compound  functional  remark  migration energy of the substitutional tantalum–molybdenum vacancy complex [eV]
Ta solute diffusion in the bcc Mo lattice  DFT-PBEsol  the same calculation in r2SCAN missed its lab check  1.32